{"formula": "NaFe3(SO4)2(OH)6", "sg": "C2", "xc": "r2SCAN+U", "bulk modulus B_0 [GPa]": 60}
{"formula": "Sc6MnCu5", "sg": "Immm", "xc": "r²SCAN", "density of electronic states at ε_F [per eV per atom]": 0.65}
{"formula": "C10H13Cl3CoN4", "sg": "Cc", "xc": "r2SCAN+rVV10", "CBM effective mass [m_e]": 15.00}
{"formula": "Cu2SiS3", "sg": "Cmc2_1", "xc": "r²SCAN", "first-order pressure coefficient of the electronic gap [meV/GPa]": 7.7, "calculated V(dE_g/dV) [eV]": -0.68, "calculated change in the smallest direct energy gap per unit volumetric strain [eV]": -1.41, "bulk modulus −V(∂P/∂V) [GPa]": 88.2}
{"formula": "CaIrGe2Si", "sg": "I4mm", "xc": "r²SCAN", "CIELAB lightness": 79, "redness (a*)": 5, "b* coordinate in CIELAB colour space": 10, "CIELAB chroma": 11}
{"formula": "NiPt4Au", "sg": "P4/mmm", "xc": "r²SCAN", "absorptive part of the interband relative permittivity at 0.5 eV": 123, "absorptive part of the interband relative permittivity at 0.75 eV": 75, "absorptive part of the interband relative permittivity at 1 eV": 53, "absorptive part of the interband relative permittivity at 1.25 eV": 36, "absorptive part of the interband relative permittivity at 1.5 eV": 27, "absorptive part of the interband relative permittivity at 2 eV": 18}
{"formula": "Cs2SrP4O12", "sg": "I-4", "xc": "r²SCAN", "energy offset between the first and second valence bands [eV]": 0.00}
{"formula": "Cs3NaIrO6", "sg": "R-3c", "xc": "r²SCAN", "energy above the convex hull [meV atom⁻¹]": 33, "E_coh [eV per atom]": 3.76, "volumetric mass density [g/cm^3]": 5.47, "formation energy E_f calculated with spin–orbit coupling (SOC) [eV per atom]": -1.289}
{"formula": "Sc4Mg5Ni2", "sg": "P2/m", "xc": "r²SCAN", "nearest-neighbour bond length d(Sc–Ni) [Å]": 2.54, "nearest-neighbour bond length d(Mg–Ni) [Å]": 2.87, "closest Mg–Mg contact distance [Å]": 2.95}
{"formula": "ZrTiSbP", "sg": "P-6m2", "xc": "r²SCAN", "reflectance at 450 nm [%]": 48, "reflectance at 550 nm [%]": 47, "reflectance at 633 nm [%]": 47, "reflectance at 650 nm [%]": 47}
{"formula": "La8PtZn2", "sg": "C2/m", "xc": "r²SCAN", "bare conduction-electron plasma energy E_p [eV]": 2.27, "minimum principal-axis bare plasma energy ħω_p,min [eV]": 2.02, "position of the lowest plasmon resonance [eV]": 10.79, "plasmonic figure of merit −ε′/ε″ at 633 nm": 0.50, "fraction of incident sunlight absorbed by an opaque specimen [%]": 33, "VLT (10 nm film) [%]": 20}
{"formula": "Au2Zn7", "sg": "P-3m1", "xc": "r²SCAN", "width of the hyperbolic frequency range [eV]": 0.00, "absorptive part ε_2 of the interband dielectric function averaged from 800 to 2500 nm": 34}
{"formula": "Ba5In2P6", "sg": "Pbam", "xc": "r2SCAN+rVV10", "Bader partial charge averaged over Ba sites [e]": 1.33, "Bader partial charge averaged over In sites [e]": 0.68, "Bader partial charge averaged over P sites [e]": -1.34}
{"formula": "BaLa2Se4", "sg": "I-42d", "xc": "r2SCAN+rVV10", "Bader partial charge averaged over Ba sites [e]": 1.39, "Bader partial charge averaged over La sites [e]": 1.84, "Bader partial charge averaged over Se sites [e]": -1.27}
{"formula": "V2RhPd", "sg": "P4/mmm", "xc": "r²SCAN", "mean atoms-in-molecules (AIM) basin volume for V [Å^3]": 10.3, "mean atoms-in-molecules (AIM) basin volume for Rh [Å^3]": 17.4, "mean atoms-in-molecules (AIM) basin volume for Pd [Å^3]": 17.1}
{"formula": "CaCu(CO3)2", "sg": "P-1", "xc": "r²SCAN", "first-order pressure coefficient of the electronic gap [meV/GPa]": -47.3, "calculated V(dE_g/dV) [eV]": 3.39, "calculated change in the smallest direct energy gap per unit volumetric strain [eV]": 3.02, "d ln M/d ln V": 0.12, "bulk modulus −V(∂P/∂V) [GPa]": 71.7}